Calculated properties

| compound | space group | functional | remark | result |
|---|---|---|---|---|
| enargite-type Cu3PSe4 | - | DFT-r2SCAN | signs depend on the cell's orientation | piezoelectric matrix element e15 (stress-charge form) -0.06 C m⁻²; piezoelectric matrix element e24 (stress-charge form) -0.01 C m⁻²; piezoelectric matrix element e31 (stress-charge form) 0.04 C m⁻²; piezoelectric matrix element e32 (stress-charge form) 0.06 C m⁻²; piezoelectric matrix element e33 (stress-charge form) -0.08 C m⁻² |
| orthorhombic SiNF | Pmn2_1 | r2SCAN+rVV10 and r2SCAN | signs depend on the cell's orientation | piezoelectric matrix element e15 (stress-charge form) 0.04 C m⁻²; piezoelectric matrix element e24 (stress-charge form) 0.03 C m⁻²; piezoelectric matrix element e31 (stress-charge form) 0.16 C m⁻²; piezoelectric matrix element e32 (stress-charge form) -0.10 C m⁻²; piezoelectric matrix element e33 (stress-charge form) 0.25 C m⁻² |
| MgAl2O4 | P3m1 | DFT-r2SCAN | signs depend on the cell's orientation | piezoelectric matrix element e15 (stress-charge form) -0.06 C m⁻²; piezoelectric matrix element e22 (stress-charge form) -0.11 C m⁻²; piezoelectric matrix element e31 (stress-charge form) -0.03 C m⁻²; piezoelectric matrix element e33 (stress-charge form) 0.11 C m⁻² |
| triclinic Bi2O2(SO3) | P1 | DFT-r2SCAN | signs depend on the cell's orientation | piezoelectric matrix element e11 (stress-charge form) -1.89 C m⁻²; piezoelectric matrix element e12 (stress-charge form) -0.67 C m⁻²; piezoelectric matrix element e13 (stress-charge form) -0.52 C m⁻²; piezoelectric matrix element e14 (stress-charge form) -0.13 C m⁻²; piezoelectric matrix element e15 (stress-charge form) 0.39 C m⁻²; piezoelectric matrix element e16 (stress-charge form) 1.58 C m⁻² |
| GaAlSb2 | R3m | r2SCAN+rVV10 and r2SCAN | signs depend on the cell's orientation | piezoelectric matrix element e15 (stress-charge form) 0.10 C m⁻²; piezoelectric matrix element e22 (stress-charge form) 0.12 C m⁻²; piezoelectric matrix element e31 (stress-charge form) 0.07 C m⁻²; piezoelectric matrix element e33 (stress-charge form) -0.15 C m⁻² |
| TiSnO4 | I41md | DFT-r2SCAN | signs depend on the cell's orientation | piezoelectric matrix element e15 (stress-charge form) 0.50 C m⁻²; piezoelectric matrix element e31 (stress-charge form) 0.27 C m⁻²; piezoelectric matrix element e33 (stress-charge form) 0.15 C m⁻² |
| hexagonal Na6WP4 | P6_3mc | DFT-r2SCAN | signs depend on the cell's orientation | piezoelectric matrix element e15 (stress-charge form) 0.02 C m⁻²; piezoelectric matrix element e31 (stress-charge form) 0.10 C m⁻²; piezoelectric matrix element e33 (stress-charge form) -0.42 C m⁻² |
| triclinic V2OF5 | P1 | r2SCAN+U and HSE06 | signs depend on the cell's orientation | piezoelectric matrix element e21 (stress-charge form) -0.20 C m⁻²; piezoelectric matrix element e22 (stress-charge form) -0.02 C m⁻²; piezoelectric matrix element e23 (stress-charge form) -0.11 C m⁻²; piezoelectric matrix element e24 (stress-charge form) -0.11 C m⁻²; piezoelectric matrix element e25 (stress-charge form) 0.22 C m⁻²; piezoelectric matrix element e26 (stress-charge form) 0.11 C m⁻² |
| hexagonal ZnS | P6_3mc | DFT-r2SCAN | signs depend on the cell's orientation | piezoelectric matrix element e15 (stress-charge form) -0.08 C m⁻²; piezoelectric matrix element e31 (stress-charge form) -0.08 C m⁻²; piezoelectric matrix element e33 (stress-charge form) 0.16 C m⁻² |
| monoclinic KSmP2S6 | P2_1 | DFT-r2SCAN | signs depend on the cell's orientation | piezoelectric matrix element e34 (stress-charge form) 0.10 C m⁻²; piezoelectric matrix element e36 (stress-charge form) 0.01 C m⁻² |
| rhombohedral Cu3NbSe3S | R3m | DFT-r2SCAN | signs depend on the cell's orientation | piezoelectric matrix element e15 (stress-charge form) 0.07 C m⁻²; piezoelectric matrix element e22 (stress-charge form) 0.08 C m⁻²; piezoelectric matrix element e31 (stress-charge form) 0.06 C m⁻²; piezoelectric matrix element e33 (stress-charge form) -0.16 C m⁻² |
| triclinic Hf2ON2 | P1 | DFT-r2SCAN | signs depend on the cell's orientation | piezoelectric matrix element e21 (stress-charge form) -0.01 C m⁻²; piezoelectric matrix element e22 (stress-charge form) -0.01 C m⁻²; piezoelectric matrix element e23 (stress-charge form) -0.10 C m⁻²; piezoelectric matrix element e24 (stress-charge form) -0.04 C m⁻²; piezoelectric matrix element e25 (stress-charge form) 0.01 C m⁻²; piezoelectric matrix element e26 (stress-charge form) -0.07 C m⁻² |
| MgZn3S4 | Pm | DFT-r2SCAN | signs depend on the cell's orientation | piezoelectric matrix element e11 (stress-charge form) -0.28 C m⁻²; piezoelectric matrix element e12 (stress-charge form) 0.17 C m⁻²; piezoelectric matrix element e13 (stress-charge form) 0.18 C m⁻²; piezoelectric matrix element e15 (stress-charge form) 0.00 C m⁻²; piezoelectric matrix element e24 (stress-charge form) 0.10 C m⁻²; piezoelectric matrix element e26 (stress-charge form) 0.15 C m⁻² |
| half-Heusler YPtSb | - | DFT-r2SCAN | signs depend on the cell's orientation | piezoelectric matrix element e14 (stress-charge form) 0.36 C m⁻² |
| monoclinic EuSnF7 | P2_1 | r2SCAN and HSE06 | signs depend on the cell's orientation | piezoelectric matrix element e34 (stress-charge form) 0.02 C m⁻²; piezoelectric matrix element e36 (stress-charge form) 0.06 C m⁻² |
| ScNb3(PO4)6 | R3 | DFT-r2SCAN | signs depend on the cell's orientation | piezoelectric matrix element e11 (stress-charge form) -0.04 C m⁻²; piezoelectric matrix element e14 (stress-charge form) 0.06 C m⁻²; piezoelectric matrix element e15 (stress-charge form) 0.02 C m⁻²; piezoelectric matrix element e22 (stress-charge form) 0.05 C m⁻²; piezoelectric matrix element e31 (stress-charge form) 0.08 C m⁻²; piezoelectric matrix element e33 (stress-charge form) -0.03 C m⁻² |
| cubic RhSbSe | P2_13 | DFT-r2SCAN | signs depend on the cell's orientation | piezoelectric matrix element e14 (stress-charge form) -0.14 C m⁻² |
| rhombohedral CdAl4As4Se | R3m | DFT-r2SCAN | signs depend on the cell's orientation | piezoelectric matrix element e15 (stress-charge form) 0.00 C m⁻²; piezoelectric matrix element e22 (stress-charge form) 0.01 C m⁻²; piezoelectric matrix element e31 (stress-charge form) 0.01 C m⁻²; piezoelectric matrix element e33 (stress-charge form) 0.06 C m⁻² |
| hexagonal BaPtO3 | P6_3mc | DFT-r2SCAN | signs depend on the cell's orientation | piezoelectric matrix element e15 (stress-charge form) 0.33 C m⁻²; piezoelectric matrix element e31 (stress-charge form) 0.98 C m⁻²; piezoelectric matrix element e33 (stress-charge form) 1.36 C m⁻² |
| trigonal Ba3YFe2O9 | P3m1 | r2SCAN+U and HSE06 | signs depend on the cell's orientation | piezoelectric matrix element e15 (stress-charge form) -0.16 C m⁻²; piezoelectric matrix element e22 (stress-charge form) 0.10 C m⁻²; piezoelectric matrix element e31 (stress-charge form) -0.51 C m⁻²; piezoelectric matrix element e33 (stress-charge form) -0.19 C m⁻² |
| monoclinic MgCdTe2 | Cm | r2SCAN+rVV10 and r2SCAN | signs depend on the cell's orientation | piezoelectric matrix element e31 (stress-charge form) -0.06 C m⁻²; piezoelectric matrix element e32 (stress-charge form) 0.12 C m⁻²; piezoelectric matrix element e33 (stress-charge form) -0.07 C m⁻²; piezoelectric matrix element e35 (stress-charge form) 0.08 C m⁻² |
| tetragonal MgFe3Cr8O16 | P-4m2 | r2SCAN+U and HSE06 | signs depend on the cell's orientation | piezoelectric matrix element e15 (stress-charge form) -0.13 C m⁻²; piezoelectric matrix element e31 (stress-charge form) 0.03 C m⁻² |
| CuAlCl4 | Pna21 | r2SCAN+rVV10 and r2SCAN | signs depend on the cell's orientation | piezoelectric matrix element e15 (stress-charge form) -0.08 C m⁻²; piezoelectric matrix element e24 (stress-charge form) -0.07 C m⁻²; piezoelectric matrix element e31 (stress-charge form) -0.08 C m⁻²; piezoelectric matrix element e32 (stress-charge form) -0.12 C m⁻²; piezoelectric matrix element e33 (stress-charge form) 0.18 C m⁻² |
| tetragonal CuZn2AlS4 | I-42m | DFT-r2SCAN | signs depend on the cell's orientation | piezoelectric matrix element e14 (stress-charge form) -0.16 C m⁻²; piezoelectric matrix element e36 (stress-charge form) -0.13 C m⁻² |